Q: What does LAK give for ZrSnPtSe4S2 (space group Cm) (remark: doubtful: it includes the strain energy of another functional's geometry)?
A: The mixing energy relative to ZrSnPtS6 and ZrSnPtSe6 in the Cm structure is 0.738 meV/atom.